Computed values

La2ZrSe5 (space group Pnma) by r2SCAN+rVV10 => stiffness matrix element C$_{44}$ 51.9 GPa, stiffness matrix element C$_{55}$ 26.6 GPa, stiffness matrix element C$_{66}$ 45.3 GPa
Ba2 Ca1 In2 P4 (space group C2/m) by r2SCAN+rVV10 => stiffness matrix element C$_{46}$ 2.4 GPa
Bi2 Fe1 Gd6 (space group P-62m) by r2SCAN+rVV10 => stiffness matrix element C$_{11}$ 101 GPa, stiffness matrix element C$_{12}$ 42.5 GPa, stiffness matrix element C$_{13}$ 39.1 GPa, stiffness matrix element C$_{33}$ 82.6 GPa, stiffness matrix element C$_{44}$ 35.4 GPa
Au2 Ba1 S3 Se1 Si1 (space group P1) by r2SCAN+rVV10 => stiffness matrix element C$_{11}$ 91.3 GPa, stiffness matrix element C$_{12}$ 29.5 GPa, stiffness matrix element C$_{13}$ 29.6 GPa, stiffness matrix element C$_{22}$ 43.0 GPa, stiffness matrix element C$_{23}$ 31.2 GPa, stiffness matrix element C$_{33}$ 41.4 GPa
As4 Ba3 Pd4 (space group C2/m) by DFT-r2SCAN => stiffness matrix element C$_{44}$ 25.1 GPa, stiffness matrix element C$_{55}$ 35.4 GPa, stiffness matrix element C$_{66}$ 26.3 GPa, stiffness matrix element C$_{15}$ -1.2 GPa, stiffness matrix element C$_{25}$ 2.8 GPa, stiffness matrix element C$_{35}$ 8.1 GPa
Bi1 Pd2 Sc2 (space group P4/mbm) by DFT-r2SCAN => stiffness matrix element C$_{11}$ 147 GPa, stiffness matrix element C$_{12}$ 83.2 GPa, stiffness matrix element C$_{13}$ 76.9 GPa, stiffness matrix element C$_{33}$ 141 GPa, stiffness matrix element C$_{44}$ 33.7 GPa, stiffness matrix element C$_{66}$ 31.3 GPa
Ca5 Mg4 Zn1 (space group P4/mmm) by DFT-r2SCAN => stiffness matrix element C$_{11}$ 40.0 GPa, stiffness matrix element C$_{12}$ 19.4 GPa, stiffness matrix element C$_{13}$ 24.6 GPa, stiffness matrix element C$_{33}$ 34.2 GPa, stiffness matrix element C$_{44}$ 30.3 GPa, stiffness matrix element C$_{66}$ 24.3 GPa
Gd1 O4 Ta1 (space group Cmc2$_1$) by DFT-r2SCAN => stiffness matrix element C$_{44}$ 72.4 GPa, stiffness matrix element C$_{55}$ 84.4 GPa, stiffness matrix element C$_{66}$ 57.4 GPa
Mn2CrSe3S (space group Cm) by DFT-r2SCAN => stiffness matrix element C$_{46}$ -5.7 GPa
C$_{24}$H$_{16}$HgMn$_2$N$_4$S$_6$Sb$_2$ (space group P-1) by r2SCAN+rVV10 => stiffness matrix element C$_{44}$ 8.5 GPa, stiffness matrix element C$_{55}$ 6.5 GPa, stiffness matrix element C$_{66}$ 10.9 GPa, stiffness matrix element C$_{14}$ -2.3 GPa, stiffness matrix element C$_{15}$ -1.7 GPa, stiffness matrix element C$_{16}$ 3.0 GPa
K3RuO3 (space group Cmcm) by DFT-r2SCAN => stiffness matrix element C$_{44}$ 14.8 GPa, stiffness matrix element C$_{55}$ 15.5 GPa, stiffness matrix element C$_{66}$ 11.9 GPa
Fe2 Ge1 P1 Y1 (space group I4mm) by DFT-r2SCAN => stiffness matrix element C$_{11}$ 192 GPa, stiffness matrix element C$_{12}$ 97.6 GPa, stiffness matrix element C$_{13}$ 81.4 GPa, stiffness matrix element C$_{33}$ 199 GPa, stiffness matrix element C$_{44}$ 61.5 GPa, stiffness matrix element C$_{66}$ 82.0 GPa
BaMgCoGa2 (space group P4/mmm) by DFT-r2SCAN => stiffness matrix element C$_{11}$ 164 GPa, stiffness matrix element C$_{12}$ 11.2 GPa, stiffness matrix element C$_{13}$ 9.8 GPa, stiffness matrix element C$_{33}$ 143 GPa, stiffness matrix element C$_{44}$ 26.9 GPa, stiffness matrix element C$_{66}$ 31.4 GPa
ScGeTe4 (space group Cmc21) by r2SCAN+rVV10 => stiffness matrix element C$_{44}$ 17.5 GPa, stiffness matrix element C$_{55}$ 13.3 GPa, stiffness matrix element C$_{66}$ 14.1 GPa
Pd5 Pt1 Sc4 (space group C2/m) by DFT-r2SCAN => stiffness matrix element C$_{11}$ 182 GPa, stiffness matrix element C$_{12}$ 125 GPa, stiffness matrix element C$_{13}$ 112 GPa, stiffness matrix element C$_{22}$ 179 GPa, stiffness matrix element C$_{23}$ 89.0 GPa, stiffness matrix element C$_{33}$ 202 GPa
C12 Li1 (space group P6/mmm) by r2SCAN+rVV10 => stiffness matrix element C$_{11}$ 1047 GPa, stiffness matrix element C$_{12}$ 170 GPa, stiffness matrix element C$_{13}$ -6.8 GPa, stiffness matrix element C$_{33}$ 70.0 GPa, stiffness matrix element C$_{44}$ 3.9 GPa
Ca3 Mo2 O7 (space group Cc) by r2SCAN+U => stiffness matrix element C$_{11}$ 260 GPa, stiffness matrix element C$_{12}$ 102 GPa, stiffness matrix element C$_{13}$ 103 GPa, stiffness matrix element C$_{22}$ 214 GPa, stiffness matrix element C$_{23}$ 140 GPa, stiffness matrix element C$_{33}$ 237 GPa
Mg1 Rh3 Sc2 (space group P-3m1) by DFT-r2SCAN => stiffness matrix element C$_{11}$ 228 GPa, stiffness matrix element C$_{12}$ 100 GPa, stiffness matrix element C$_{13}$ 101 GPa, stiffness matrix element C$_{33}$ 225 GPa, stiffness matrix element C$_{44}$ 68.1 GPa, stiffness matrix element C$_{14}$ -4.1 GPa
Fe2 Rh5 Zn1 (space group I4/mmm) by DFT-r2SCAN => stiffness matrix element C$_{11}$ 281 GPa, stiffness matrix element C$_{12}$ 174 GPa, stiffness matrix element C$_{13}$ 187 GPa, stiffness matrix element C$_{33}$ 301 GPa, stiffness matrix element C$_{44}$ 117 GPa, stiffness matrix element C$_{66}$ 121 GPa
BaMnFeF7 (space group P21/c) by r2SCAN+U => stiffness matrix element C$_{46}$ 7.5 GPa
C$_{10}$H$_{18}$N$_8$NiO$_2$ (space group P-1) by r2SCAN+rVV10 => stiffness matrix element C$_{24}$ 7.3 GPa, stiffness matrix element C$_{25}$ -3.5 GPa, stiffness matrix element C$_{26}$ -4.3 GPa, stiffness matrix element C$_{34}$ -0.8 GPa, stiffness matrix element C$_{35}$ 1.9 GPa, stiffness matrix element C$_{36}$ -0.7 GPa
Ca1 Nb1 O6 W1 (space group Pc) by r2SCAN+U => stiffness matrix element C$_{46}$ -5.2 GPa
AgTe2S (space group Cm) by r2SCAN+rVV10 => stiffness matrix element C$_{46}$ 1.0 GPa
Ag4 Ba2 Ga1 Zn3 (space group P-4m2) by DFT-r2SCAN => stiffness matrix element C$_{11}$ 80.8 GPa, stiffness matrix element C$_{12}$ 25.5 GPa, stiffness matrix element C$_{13}$ 48.7 GPa, stiffness matrix element C$_{33}$ 60.1 GPa, stiffness matrix element C$_{44}$ 19.1 GPa, stiffness matrix element C$_{66}$ 1.3 GPa
NiCo2AsO6 (space group R3) by r2SCAN+U => stiffness matrix element C$_{15}$ 4.0 GPa
As1 B1 Ta2 (space group P6$_3$/mmc) by DFT-r2SCAN => stiffness matrix element C$_{11}$ 358 GPa, stiffness matrix element C$_{12}$ 115 GPa, stiffness matrix element C$_{13}$ 150 GPa, stiffness matrix element C$_{33}$ 403 GPa, stiffness matrix element C$_{44}$ 206 GPa
Na4Cd2Si3O10 (space group C2/c) by DFT-r2SCAN => stiffness matrix element C$_{11}$ 121 GPa, stiffness matrix element C$_{12}$ 60.6 GPa, stiffness matrix element C$_{13}$ 36.5 GPa, stiffness matrix element C$_{22}$ 144 GPa, stiffness matrix element C$_{23}$ 62.6 GPa, stiffness matrix element C$_{33}$ 123 GPa
Fe10 Si1 (space group C2/m) by DFT-r2SCAN => stiffness matrix element C$_{11}$ 337 GPa, stiffness matrix element C$_{12}$ 110 GPa, stiffness matrix element C$_{13}$ 93.8 GPa, stiffness matrix element C$_{22}$ 327 GPa, stiffness matrix element C$_{23}$ 110 GPa, stiffness matrix element C$_{33}$ 356 GPa
Cu1 F5 Pd1 Rb1 (space group Pnma) by DFT-r2SCAN => stiffness matrix element C$_{11}$ 32.7 GPa, stiffness matrix element C$_{12}$ 32.1 GPa, stiffness matrix element C$_{13}$ 22.5 GPa, stiffness matrix element C$_{22}$ 104 GPa, stiffness matrix element C$_{23}$ 34.1 GPa, stiffness matrix element C$_{33}$ 76.5 GPa
Te5 Ti1 (space group Cmcm) by r2SCAN+rVV10 => stiffness matrix element C$_{44}$ 1.4 GPa, stiffness matrix element C$_{55}$ 37.6 GPa, stiffness matrix element C$_{66}$ 6.5 GPa
B1 Mg8 Ni4 (space group Fd-3m) by DFT-r2SCAN => stiffness matrix element C$_{11}$ 135 GPa, stiffness matrix element C$_{12}$ 43.1 GPa, stiffness matrix element C$_{44}$ 35.8 GPa
Al11 Sr3 (space group Immm) by DFT-r2SCAN => stiffness matrix element C$_{44}$ 35.3 GPa, stiffness matrix element C$_{55}$ 43.5 GPa, stiffness matrix element C$_{66}$ 43.2 GPa